Relaxed structures from a DFT study of an adlayer of atomic N on Al/Cu-terminated η2-CuAl(001) (axes b < c < a)

They can include metastable forms and reference structures, such as a clean host or a free molecule. Learned potentials proposed many of the starting structures, and made any amorphous part.

A slab (Al60Cu55N), relaxed in rev-vdW-DF2 with the first 80 atoms held:
116
Lattice="11.861 0 0 -5.7262 10.3872 0 0 0 25" pbc="T T F"
Al 3.222 1.439 6
Cu 5.719 1.651 6.026
Al -0.295 3.516 6
Cu 2.202 3.728 6.026
Al 8.048 5.594 6
Cu -1.315 5.806 6.026
Al 4.531 7.671 6
Cu 7.028 7.883 6.026
Al 1.013 9.749 6
Cu 3.511 9.961 6.026
Al 8.217 1.863 6.053
Al 4.699 3.94 6.053
Al 1.182 6.018 6.053
Al -2.335 8.095 6.053
Al 6.008 10.173 6.053
Cu 1.074 1.818 7.314
Cu 9.417 3.895 7.314
Cu 5.9 5.973 7.314
Cu 2.382 8.05 7.314
Cu -1.135 10.128 7.314
Cu 10.333 1.429 7.399
Cu 6.815 3.507 7.399
Cu 3.298 5.584 7.399
Cu -0.219 7.662 7.399
Cu -3.737 9.739 7.399
Al 5.745 1.694 8.638
Al 2.228 3.772 8.638
Al -1.29 5.849 8.638
Al 7.054 7.926 8.638
Al 3.536 10.004 8.638
Al 2.954 0.985 8.86
Al -0.563 3.063 8.86
Al 7.78 5.14 8.86
Al 4.263 7.217 8.86
Al 0.745 9.295 8.86
Al 0.163 0.276 9.083
Al 8.507 2.353 9.083
Al 4.989 4.431 9.083
Al 1.472 6.508 9.083
Al -2.046 8.586 9.083
Cu 7.436 0.541 10.321
Cu 3.919 2.618 10.321
Cu 0.401 4.696 10.321
Cu -3.116 6.773 10.321
Cu 5.227 8.851 10.321
Cu 4.834 0.152 10.406
Cu 1.317 2.229 10.406
Cu -2.201 4.307 10.406
Cu 6.143 6.384 10.406
Cu 2.625 8.462 10.406
Al 9.552 0.107 11.668
Cu 0.189 0.319 11.694
Al 2.686 0.531 11.72
Al 6.035 2.185 11.668
Cu 8.532 2.397 11.694
Al -0.832 2.608 11.72
Al 2.517 4.262 11.668
Cu 5.015 4.474 11.694
Al 7.512 4.686 11.72
Al -1 6.34 11.668
Cu 1.497 6.551 11.694
Al 3.995 6.763 11.72
Al -4.518 8.417 11.668
Cu -2.02 8.629 11.694
Al 0.477 8.841 11.72
Cu 7.404 0.486 12.982
Cu 3.886 2.564 12.982
Cu 0.369 4.641 12.982
Cu -3.148 6.718 12.982
Cu 5.195 8.796 12.982
Cu 4.802 0.097 13.067
Cu 1.284 2.175 13.067
Cu -2.233 4.252 13.067
Cu 6.111 6.33 13.067
Cu 2.593 8.407 13.067
Al 0.214 0.362 14.305
Al 8.557 2.44 14.305
Al 5.04 4.517 14.305
Al 1.523 6.595 14.305
Al -1.995 8.672 14.305
Al 5.802 1.762 14.518
Al 2.258 3.824 14.538
Al -1.258 5.932 14.518
Al 7.09 7.988 14.528
Al 3.573 10.065 14.528
Al 2.997 1.034 14.769
Al -0.542 3.124 14.769
Al 7.809 5.186 14.753
Al 4.292 7.268 14.762
Al 0.772 9.342 14.753
Cu 10.252 1.278 16.053
Cu 4.178 3.052 16.143
Cu 6.746 3.361 16.077
Cu 0.655 5.132 16.143
Cu 3.218 5.449 16.1
Cu -0.314 7.531 16.077
Cu -3.83 9.595 16.053
Cu 7.681 0.975 16.176
Cu -2.855 7.197 16.176
Cu 5.466 9.255 16.185
Al 8.961 3.039 17.15
Al 5.433 5.134 17.136
Al 1.874 7.236 17.136
Al -1.665 9.315 17.15
Al 0.446 0.755 17.333
Cu 2.984 1.159 17.285
Al 5.478 1.33 17.324
Cu -0.425 3.173 17.286
Cu 7.907 5.269 17.266
Al -1.48 5.439 17.324
Cu 4.349 7.363 17.276
Al 6.841 7.527 17.32
Cu 0.797 9.469 17.266
Al 3.289 9.625 17.32
Al 2.113 3.578 17.403
N 1.27 2.15 18.134

A slab (Al60Cu55N), relaxed in rev-vdW-DF2 with the first 80 atoms held:
116
Lattice="11.861 0 0 -5.7262 10.3872 0 0 0 25" pbc="T T F"
Al 3.222 1.439 6
Cu 5.719 1.651 6.026
Al -0.295 3.516 6
Cu 2.202 3.728 6.026
Al 8.048 5.594 6
Cu -1.315 5.806 6.026
Al 4.531 7.671 6
Cu 7.028 7.883 6.026
Al 1.013 9.749 6
Cu 3.511 9.961 6.026
Al 8.217 1.863 6.053
Al 4.699 3.94 6.053
Al 1.182 6.018 6.053
Al -2.335 8.095 6.053
Al 6.008 10.173 6.053
Cu 1.074 1.818 7.314
Cu 9.417 3.895 7.314
Cu 5.9 5.973 7.314
Cu 2.382 8.05 7.314
Cu -1.135 10.128 7.314
Cu 10.333 1.429 7.399
Cu 6.815 3.507 7.399
Cu 3.298 5.584 7.399
Cu -0.219 7.662 7.399
Cu -3.737 9.739 7.399
Al 5.745 1.694 8.638
Al 2.228 3.772 8.638
Al -1.29 5.849 8.638
Al 7.054 7.926 8.638
Al 3.536 10.004 8.638
Al 2.954 0.985 8.86
Al -0.563 3.063 8.86
Al 7.78 5.14 8.86
Al 4.263 7.217 8.86
Al 0.745 9.295 8.86
Al 0.163 0.276 9.083
Al 8.507 2.353 9.083
Al 4.989 4.431 9.083
Al 1.472 6.508 9.083
Al -2.046 8.586 9.083
Cu 7.436 0.541 10.321
Cu 3.919 2.618 10.321
Cu 0.401 4.696 10.321
Cu -3.116 6.773 10.321
Cu 5.227 8.851 10.321
Cu 4.834 0.152 10.406
Cu 1.317 2.229 10.406
Cu -2.201 4.307 10.406
Cu 6.143 6.384 10.406
Cu 2.625 8.462 10.406
Al 9.552 0.107 11.668
Cu 0.189 0.319 11.694
Al 2.686 0.531 11.72
Al 6.035 2.185 11.668
Cu 8.532 2.397 11.694
Al -0.832 2.608 11.72
Al 2.517 4.262 11.668
Cu 5.015 4.474 11.694
Al 7.512 4.686 11.72
Al -1 6.34 11.668
Cu 1.497 6.551 11.694
Al 3.995 6.763 11.72
Al -4.518 8.417 11.668
Cu -2.02 8.629 11.694
Al 0.477 8.841 11.72
Cu 7.404 0.486 12.982
Cu 3.886 2.564 12.982
Cu 0.369 4.641 12.982
Cu -3.148 6.718 12.982
Cu 5.195 8.796 12.982
Cu 4.802 0.097 13.067
Cu 1.284 2.175 13.067
Cu -2.233 4.252 13.067
Cu 6.111 6.33 13.067
Cu 2.593 8.407 13.067
Al 0.214 0.362 14.305
Al 8.557 2.44 14.305
Al 5.04 4.517 14.305
Al 1.523 6.595 14.305
Al -1.995 8.672 14.305
Al 5.796 1.761 14.535
Al 2.261 3.848 14.535
Al -1.213 5.91 14.53
Al 3.552 10.1 14.53
Al 7.033 7.892 14.569
Al 3.001 1.064 14.705
Al 7.836 5.14 14.73
Al 4.235 7.266 14.73
Al -0.536 3.083 14.784
Al 0.75 9.329 14.784
Cu -3.806 9.622 15.785
Cu -2.891 7.135 16.008
Cu 5.435 9.223 16.008
Cu 6.751 3.377 16.085
Cu 3.215 5.465 16.085
Cu 7.675 0.957 16.211
Cu 10.312 1.216 16.182
Cu 4.209 3.109 16.16
Cu 0.65 5.106 16.211
Cu -0.396 7.54 16.182
Cu 3.088 1.212 17.147
Al 8.949 3.06 17.122
Al 5.44 5.194 17.137
Al 1.877 7.237 17.122
Al 5.481 1.276 17.293
Cu -0.433 3.106 17.313
Al 1.989 3.338 17.293
Cu 7.869 5.357 17.262
Al -1.526 5.452 17.317
Cu 4.41 7.4 17.262
Cu 0.72 9.429 17.313
Al 3.303 9.606 17.317
Al 0.67 0.582 17.481
Al 6.995 7.827 17.504
Al -2.023 9.178 17.481
N -3.916 9.437 17.995

A slab (Al60Cu55N3), relaxed in rev-vdW-DF2 with the first 80 atoms held:
118
Lattice="11.861 0 0 -5.7262 10.3872 0 0 0 25" pbc="T T F"
Al 3.222 1.439 6
Cu 5.719 1.651 6.026
Al -0.295 3.516 6
Cu 2.202 3.728 6.026
Al 8.048 5.594 6
Cu -1.315 5.806 6.026
Al 4.531 7.671 6
Cu 7.028 7.883 6.026
Al 1.013 9.749 6
Cu 3.511 9.961 6.026
Al 8.217 1.863 6.053
Al 4.699 3.94 6.053
Al 1.182 6.018 6.053
Al -2.335 8.095 6.053
Al 6.008 10.173 6.053
Cu 1.074 1.818 7.314
Cu 9.417 3.895 7.314
Cu 5.9 5.973 7.314
Cu 2.382 8.05 7.314
Cu -1.135 10.128 7.314
Cu 10.333 1.429 7.399
Cu 6.815 3.507 7.399
Cu 3.298 5.584 7.399
Cu -0.219 7.662 7.399
Cu -3.737 9.739 7.399
Al 5.745 1.694 8.638
Al 2.228 3.772 8.638
Al -1.29 5.849 8.638
Al 7.054 7.926 8.638
Al 3.536 10.004 8.638
Al 2.954 0.985 8.86
Al -0.563 3.063 8.86
Al 7.78 5.14 8.86
Al 4.263 7.217 8.86
Al 0.745 9.295 8.86
Al 0.163 0.276 9.083
Al 8.507 2.353 9.083
Al 4.989 4.431 9.083
Al 1.472 6.508 9.083
Al -2.046 8.586 9.083
Cu 7.436 0.541 10.321
Cu 3.919 2.618 10.321
Cu 0.401 4.696 10.321
Cu -3.116 6.773 10.321
Cu 5.227 8.851 10.321
Cu 4.834 0.152 10.406
Cu 1.317 2.229 10.406
Cu -2.201 4.307 10.406
Cu 6.143 6.384 10.406
Cu 2.625 8.462 10.406
Al 9.552 0.107 11.668
Cu 0.189 0.319 11.694
Al 2.686 0.531 11.72
Al 6.035 2.185 11.668
Cu 8.532 2.397 11.694
Al -0.832 2.608 11.72
Al 2.517 4.262 11.668
Cu 5.015 4.474 11.694
Al 7.512 4.686 11.72
Al -1 6.34 11.668
Cu 1.497 6.551 11.694
Al 3.995 6.763 11.72
Al -4.518 8.417 11.668
Cu -2.02 8.629 11.694
Al 0.477 8.841 11.72
Cu 7.404 0.486 12.982
Cu 3.886 2.564 12.982
Cu 0.369 4.641 12.982
Cu -3.148 6.718 12.982
Cu 5.195 8.796 12.982
Cu 4.802 0.097 13.067
Cu 1.284 2.175 13.067
Cu -2.233 4.252 13.067
Cu 6.111 6.33 13.067
Cu 2.593 8.407 13.067
Al 0.214 0.362 14.305
Al 8.557 2.44 14.305
Al 5.04 4.517 14.305
Al 1.523 6.595 14.305
Al -1.995 8.672 14.305
Al 5.771 1.773 14.517
Al 2.296 3.84 14.51
Al 7.081 8.019 14.51
Al 3.593 10.065 14.516
Al -1.311 5.814 14.573
Al -0.513 3.062 14.734
Al 7.755 5.184 14.733
Al 0.793 9.375 14.733
Al 2.966 1.014 14.774
Al 4.282 7.242 14.774
Cu -0.302 7.522 15.836
Cu 0.641 5.048 16.041
Cu -2.924 7.153 16.04
Cu 7.71 1.005 16.103
Cu 10.267 1.28 16.12
Cu 6.717 3.377 16.12
Cu 3.111 5.457 16.133
Cu -3.757 9.514 16.134
Cu 4.175 3.037 16.179
Cu 5.47 9.277 16.179
Al 0.653 0.947 17.137
Al 8.964 3.128 17.137
Al 5.34 5.184 17.137
Cu 0.872 9.509 17.194
Cu 3.139 0.983 17.291
Cu -0.44 3.217 17.255
Al 2.032 3.338 17.32
Cu 7.856 5.322 17.255
Cu 4.172 7.378 17.291
Al 6.768 7.546 17.32
Al 5.608 1.393 17.363
Al 3.338 9.738 17.363
Al -1.448 5.582 17.468
Al 1.3 6.945 17.728
Al -1.581 8.647 17.728
N 2.466 8.295 18.047
N -0.961 10.319 18.048
N -0.546 7.109 18.121

A slab (Al60Cu55N3), relaxed in rev-vdW-DF2 with the first 80 atoms held:
118
Lattice="11.861 0 0 -5.7262 10.3872 0 0 0 25" pbc="T T F"
Al 3.222 1.439 6
Cu 5.719 1.651 6.026
Al -0.295 3.516 6
Cu 2.202 3.728 6.026
Al 8.048 5.594 6
Cu -1.315 5.806 6.026
Al 4.531 7.671 6
Cu 7.028 7.883 6.026
Al 1.013 9.749 6
Cu 3.511 9.961 6.026
Al 8.217 1.863 6.053
Al 4.699 3.94 6.053
Al 1.182 6.018 6.053
Al -2.335 8.095 6.053
Al 6.008 10.173 6.053
Cu 1.074 1.818 7.314
Cu 9.417 3.895 7.314
Cu 5.9 5.973 7.314
Cu 2.382 8.05 7.314
Cu -1.135 10.128 7.314
Cu 10.333 1.429 7.399
Cu 6.815 3.507 7.399
Cu 3.298 5.584 7.399
Cu -0.219 7.662 7.399
Cu -3.737 9.739 7.399
Al 5.745 1.694 8.638
Al 2.228 3.772 8.638
Al -1.29 5.849 8.638
Al 7.054 7.926 8.638
Al 3.536 10.004 8.638
Al 2.954 0.985 8.86
Al -0.563 3.063 8.86
Al 7.78 5.14 8.86
Al 4.263 7.217 8.86
Al 0.745 9.295 8.86
Al 0.163 0.276 9.083
Al 8.507 2.353 9.083
Al 4.989 4.431 9.083
Al 1.472 6.508 9.083
Al -2.046 8.586 9.083
Cu 7.436 0.541 10.321
Cu 3.919 2.618 10.321
Cu 0.401 4.696 10.321
Cu -3.116 6.773 10.321
Cu 5.227 8.851 10.321
Cu 4.834 0.152 10.406
Cu 1.317 2.229 10.406
Cu -2.201 4.307 10.406
Cu 6.143 6.384 10.406
Cu 2.625 8.462 10.406
Al 9.552 0.107 11.668
Cu 0.189 0.319 11.694
Al 2.686 0.531 11.72
Al 6.035 2.185 11.668
Cu 8.532 2.397 11.694
Al -0.832 2.608 11.72
Al 2.517 4.262 11.668
Cu 5.015 4.474 11.694
Al 7.512 4.686 11.72
Al -1 6.34 11.668
Cu 1.497 6.551 11.694
Al 3.995 6.763 11.72
Al -4.518 8.417 11.668
Cu -2.02 8.629 11.694
Al 0.477 8.841 11.72
Cu 7.404 0.486 12.982
Cu 3.886 2.564 12.982
Cu 0.369 4.641 12.982
Cu -3.148 6.718 12.982
Cu 5.195 8.796 12.982
Cu 4.802 0.097 13.067
Cu 1.284 2.175 13.067
Cu -2.233 4.252 13.067
Cu 6.111 6.33 13.067
Cu 2.593 8.407 13.067
Al 0.214 0.362 14.305
Al 8.557 2.44 14.305
Al 5.04 4.517 14.305
Al 1.523 6.595 14.305
Al -1.995 8.672 14.305
Al 5.762 1.743 14.539
Al 2.307 3.857 14.493
Al 7.075 8.018 14.516
Al 3.603 10.076 14.492
Al -1.34 5.803 14.607
Al -0.518 3.052 14.733
Al 0.821 9.344 14.7
Al 2.949 1.023 14.771
Al 7.755 5.214 14.767
Al 4.261 7.248 14.776
Cu -0.296 7.544 15.806
Cu 0.617 5.022 15.976
Cu 7.698 1.002 16.13
Cu 10.263 1.255 16.065
Cu 6.706 3.368 16.088
Cu -2.881 7.181 16.099
Cu -3.795 9.535 16.127
Cu 4.13 3.055 16.162
Cu 3.097 5.478 16.174
Cu 5.435 9.229 16.2
Al 5.383 5.134 17.149
Cu 0.75 9.577 17.136
Al 0.577 0.932 17.182
Al 3.178 9.518 17.245
Cu 3.069 1.021 17.29
Al 8.811 2.817 17.335
Cu -0.512 3.211 17.278
Al 1.965 3.345 17.31
Cu 7.95 5.251 17.277
Cu 4.241 7.326 17.321
Al 6.828 7.497 17.315
Al 5.549 1.485 17.401
Al 1.494 7.122 17.504
Al -1.283 5.678 17.566
Al -1.559 8.634 17.749
N -1.005 10.351 17.984
N -2.229 4.224 18.101
N -0.352 7.194 18.117

A slab (Al60Cu55N3), relaxed in rev-vdW-DF2 with the first 80 atoms held:
118
Lattice="11.861 0 0 -5.7262 10.3872 0 0 0 25" pbc="T T F"
Al 3.222 1.439 6
Cu 5.719 1.651 6.026
Al -0.295 3.516 6
Cu 2.202 3.728 6.026
Al 8.048 5.594 6
Cu -1.315 5.806 6.026
Al 4.531 7.671 6
Cu 7.028 7.883 6.026
Al 1.013 9.749 6
Cu 3.511 9.961 6.026
Al 8.217 1.863 6.053
Al 4.699 3.94 6.053
Al 1.182 6.018 6.053
Al -2.335 8.095 6.053
Al 6.008 10.173 6.053
Cu 1.074 1.818 7.314
Cu 9.417 3.895 7.314
Cu 5.9 5.973 7.314
Cu 2.382 8.05 7.314
Cu -1.135 10.128 7.314
Cu 10.333 1.429 7.399
Cu 6.815 3.507 7.399
Cu 3.298 5.584 7.399
Cu -0.219 7.662 7.399
Cu -3.737 9.739 7.399
Al 5.745 1.694 8.638
Al 2.228 3.772 8.638
Al -1.29 5.849 8.638
Al 7.054 7.926 8.638
Al 3.536 10.004 8.638
Al 2.954 0.985 8.86
Al -0.563 3.063 8.86
Al 7.78 5.14 8.86
Al 4.263 7.217 8.86
Al 0.745 9.295 8.86
Al 0.163 0.276 9.083
Al 8.507 2.353 9.083
Al 4.989 4.431 9.083
Al 1.472 6.508 9.083
Al -2.046 8.586 9.083
Cu 7.436 0.541 10.321
Cu 3.919 2.618 10.321
Cu 0.401 4.696 10.321
Cu -3.116 6.773 10.321
Cu 5.227 8.851 10.321
Cu 4.834 0.152 10.406
Cu 1.317 2.229 10.406
Cu -2.201 4.307 10.406
Cu 6.143 6.384 10.406
Cu 2.625 8.462 10.406
Al 9.552 0.107 11.668
Cu 0.189 0.319 11.694
Al 2.686 0.531 11.72
Al 6.035 2.185 11.668
Cu 8.532 2.397 11.694
Al -0.832 2.608 11.72
Al 2.517 4.262 11.668
Cu 5.015 4.474 11.694
Al 7.512 4.686 11.72
Al -1 6.34 11.668
Cu 1.497 6.551 11.694
Al 3.995 6.763 11.72
Al -4.518 8.417 11.668
Cu -2.02 8.629 11.694
Al 0.477 8.841 11.72
Cu 7.404 0.486 12.982
Cu 3.886 2.564 12.982
Cu 0.369 4.641 12.982
Cu -3.148 6.718 12.982
Cu 5.195 8.796 12.982
Cu 4.802 0.097 13.067
Cu 1.284 2.175 13.067
Cu -2.233 4.252 13.067
Cu 6.111 6.33 13.067
Cu 2.593 8.407 13.067
Al 0.214 0.362 14.305
Al 8.557 2.44 14.305
Al 5.04 4.517 14.305
Al 1.523 6.595 14.305
Al -1.995 8.672 14.305
Al 2.263 3.863 14.509
Al 3.569 10.12 14.507
Al 5.772 1.742 14.551
Al -1.24 5.844 14.567
Al 7.055 7.905 14.569
Al 2.96 1.054 14.696
Al 7.824 5.15 14.728
Al 4.229 7.258 14.715
Al -0.509 3.053 14.772
Al 0.768 9.339 14.78
Cu -3.77 9.584 15.867
Cu -2.927 7.127 16.03
Cu 5.397 9.216 15.968
Cu 4.205 3.099 16.14
Cu 6.738 3.363 16.106
Cu 3.212 5.457 16.073
Cu -0.337 7.52 16.075
Cu 7.708 0.984 16.173
Cu 10.341 1.224 16.206
Cu 0.648 5.061 16.195
Cu 3.197 1.112 17.116
Al 8.98 3.102 17.119
Al 1.874 7.247 17.124
Al 5.398 5.186 17.177
Cu 7.822 5.317 17.225
Cu 4.354 7.402 17.247
Cu -0.416 3.118 17.346
Al 2.007 3.227 17.259
Cu 0.7 9.469 17.274
Al 3.268 9.62 17.311
Al 5.627 1.453 17.413
Al 0.699 0.572 17.518
Al -1.46 5.527 17.509
Al 6.862 7.786 17.482
N -1.649 7.33 17.732
N 4.709 0.007 18.033
Al -2.228 9.035 18.034
N -4.102 9.355 18.093

A slab (Al60Cu55N3), relaxed in rev-vdW-DF2 with the first 80 atoms held:
118
Lattice="11.861 0 0 -5.7262 10.3872 0 0 0 25" pbc="T T F"
Al 3.222 1.439 6
Cu 5.719 1.651 6.026
Al -0.295 3.516 6
Cu 2.202 3.728 6.026
Al 8.048 5.594 6
Cu -1.315 5.806 6.026
Al 4.531 7.671 6
Cu 7.028 7.883 6.026
Al 1.013 9.749 6
Cu 3.511 9.961 6.026
Al 8.217 1.863 6.053
Al 4.699 3.94 6.053
Al 1.182 6.018 6.053
Al -2.335 8.095 6.053
Al 6.008 10.173 6.053
Cu 1.074 1.818 7.314
Cu 9.417 3.895 7.314
Cu 5.9 5.973 7.314
Cu 2.382 8.05 7.314
Cu -1.135 10.128 7.314
Cu 10.333 1.429 7.399
Cu 6.815 3.507 7.399
Cu 3.298 5.584 7.399
Cu -0.219 7.662 7.399
Cu -3.737 9.739 7.399
Al 5.745 1.694 8.638
Al 2.228 3.772 8.638
Al -1.29 5.849 8.638
Al 7.054 7.926 8.638
Al 3.536 10.004 8.638
Al 2.954 0.985 8.86
Al -0.563 3.063 8.86
Al 7.78 5.14 8.86
Al 4.263 7.217 8.86
Al 0.745 9.295 8.86
Al 0.163 0.276 9.083
Al 8.507 2.353 9.083
Al 4.989 4.431 9.083
Al 1.472 6.508 9.083
Al -2.046 8.586 9.083
Cu 7.436 0.541 10.321
Cu 3.919 2.618 10.321
Cu 0.401 4.696 10.321
Cu -3.116 6.773 10.321
Cu 5.227 8.851 10.321
Cu 4.834 0.152 10.406
Cu 1.317 2.229 10.406
Cu -2.201 4.307 10.406
Cu 6.143 6.384 10.406
Cu 2.625 8.462 10.406
Al 9.552 0.107 11.668
Cu 0.189 0.319 11.694
Al 2.686 0.531 11.72
Al 6.035 2.185 11.668
Cu 8.532 2.397 11.694
Al -0.832 2.608 11.72
Al 2.517 4.262 11.668
Cu 5.015 4.474 11.694
Al 7.512 4.686 11.72
Al -1 6.34 11.668
Cu 1.497 6.551 11.694
Al 3.995 6.763 11.72
Al -4.518 8.417 11.668
Cu -2.02 8.629 11.694
Al 0.477 8.841 11.72
Cu 7.404 0.486 12.982
Cu 3.886 2.564 12.982
Cu 0.369 4.641 12.982
Cu -3.148 6.718 12.982
Cu 5.195 8.796 12.982
Cu 4.802 0.097 13.067
Cu 1.284 2.175 13.067
Cu -2.233 4.252 13.067
Cu 6.111 6.33 13.067
Cu 2.593 8.407 13.067
Al 0.214 0.362 14.305
Al 8.557 2.44 14.305
Al 5.04 4.517 14.305
Al 1.523 6.595 14.305
Al -1.995 8.672 14.305
Al 5.79 1.778 14.495
Al 2.276 3.82 14.518
Al -1.272 5.915 14.518
Al 7.105 8.007 14.495
Al 3.564 10.051 14.534
Al 3.003 1.02 14.773
Al -0.537 3.108 14.772
Al 7.787 5.199 14.773
Al 4.306 7.256 14.77
Al 0.759 9.351 14.77
Cu 7.657 0.946 16.145
Cu 10.238 1.269 16.068
Cu 4.165 3.026 16.14
Cu 6.727 3.354 16.058
Cu 0.637 5.097 16.123
Cu 3.22 5.422 16.073
Cu -2.879 7.187 16.14
Cu -0.324 7.516 16.073
Cu 5.474 9.241 16.145
Cu -3.829 9.588 16.058
Cu -0.494 3.184 17.247
Al 5.405 5.109 17.18
Al -1.653 9.278 17.18
Al 0.441 0.78 17.327
Cu 3.011 1.122 17.318
Al 5.506 1.302 17.335
Al 8.811 2.84 17.327
Cu 7.872 5.256 17.318
Al 1.741 6.965 17.335
Cu 4.311 7.353 17.3
Al 6.825 7.528 17.335
Cu 0.84 9.403 17.3
Al 2.066 3.548 17.402
Al -1.409 5.601 17.402
Al 3.408 9.788 17.411
N 2.564 8.359 18.136
N 1.352 2.081 18.183
N -2.347 4.266 18.182

A slab (Al60Cu55N5), relaxed in rev-vdW-DF2 with the first 80 atoms held:
120
Lattice="11.861 0 0 -5.7262 10.3872 0 0 0 25" pbc="T T F"
Al 3.222 1.439 6
Cu 5.719 1.651 6.026
Al -0.295 3.516 6
Cu 2.202 3.728 6.026
Al 8.048 5.594 6
Cu -1.315 5.806 6.026
Al 4.531 7.671 6
Cu 7.028 7.883 6.026
Al 1.013 9.749 6
Cu 3.511 9.961 6.026
Al 8.217 1.863 6.053
Al 4.699 3.94 6.053
Al 1.182 6.018 6.053
Al -2.335 8.095 6.053
Al 6.008 10.173 6.053
Cu 1.074 1.818 7.314
Cu 9.417 3.895 7.314
Cu 5.9 5.973 7.314
Cu 2.382 8.05 7.314
Cu -1.135 10.128 7.314
Cu 10.333 1.429 7.399
Cu 6.815 3.507 7.399
Cu 3.298 5.584 7.399
Cu -0.219 7.662 7.399
Cu -3.737 9.739 7.399
Al 5.745 1.694 8.638
Al 2.228 3.772 8.638
Al -1.29 5.849 8.638
Al 7.054 7.926 8.638
Al 3.536 10.004 8.638
Al 2.954 0.985 8.86
Al -0.563 3.063 8.86
Al 7.78 5.14 8.86
Al 4.263 7.217 8.86
Al 0.745 9.295 8.86
Al 0.163 0.276 9.083
Al 8.507 2.353 9.083
Al 4.989 4.431 9.083
Al 1.472 6.508 9.083
Al -2.046 8.586 9.083
Cu 7.436 0.541 10.321
Cu 3.919 2.618 10.321
Cu 0.401 4.696 10.321
Cu -3.116 6.773 10.321
Cu 5.227 8.851 10.321
Cu 4.834 0.152 10.406
Cu 1.317 2.229 10.406
Cu -2.201 4.307 10.406
Cu 6.143 6.384 10.406
Cu 2.625 8.462 10.406
Al 9.552 0.107 11.668
Cu 0.189 0.319 11.694
Al 2.686 0.531 11.72
Al 6.035 2.185 11.668
Cu 8.532 2.397 11.694
Al -0.832 2.608 11.72
Al 2.517 4.262 11.668
Cu 5.015 4.474 11.694
Al 7.512 4.686 11.72
Al -1 6.34 11.668
Cu 1.497 6.551 11.694
Al 3.995 6.763 11.72
Al -4.518 8.417 11.668
Cu -2.02 8.629 11.694
Al 0.477 8.841 11.72
Cu 7.404 0.486 12.982
Cu 3.886 2.564 12.982
Cu 0.369 4.641 12.982
Cu -3.148 6.718 12.982
Cu 5.195 8.796 12.982
Cu 4.802 0.097 13.067
Cu 1.284 2.175 13.067
Cu -2.233 4.252 13.067
Cu 6.111 6.33 13.067
Cu 2.593 8.407 13.067
Al 0.214 0.362 14.305
Al 8.557 2.44 14.305
Al 5.04 4.517 14.305
Al 1.523 6.595 14.305
Al -1.995 8.672 14.305
Al 5.803 1.795 14.508
Al -1.287 5.864 14.546
Al 3.525 10.084 14.52
Al 2.269 3.746 14.616
Al 7.079 7.908 14.571
Al 3.047 1.017 14.716
Al 4.244 7.257 14.705
Al 0.741 9.35 14.742
Al -0.564 3.058 14.77
Al 7.814 5.177 14.772
Cu 0.581 5.04 15.907
Cu -3.812 9.627 15.878
Cu 3.291 5.433 16.013
Cu -0.325 7.554 16.004
Cu 5.413 9.191 16.001
Cu 10.272 1.15 16.148
Cu 6.779 3.345 16.076
Cu -2.855 7.134 16.085
Cu 7.623 0.937 16.257
Cu 4.235 3.144 16.271
Cu 2.853 1.415 17.148
Al 5.239 0.998 17.157
Al 5.545 5.176 17.167
Cu 4.384 7.318 17.243
Al 8.901 2.909 17.288
Cu -0.506 3.002 17.297
Cu 8.008 5.255 17.305
Cu 0.848 9.302 17.251
Al 3.294 9.517 17.319
Al 1.811 6.925 17.385
Al 6.923 7.727 17.476
Al 0.542 0.487 17.692
Al 1.882 3.865 17.734
N -1.532 7.459 17.718
Al -2.207 9.164 17.852
N 1.21 2.172 18.035
N -2.134 4.33 18.046
Al -0.973 5.724 18.043
N 0.893 5.437 18.136
N -4.094 9.342 18.076
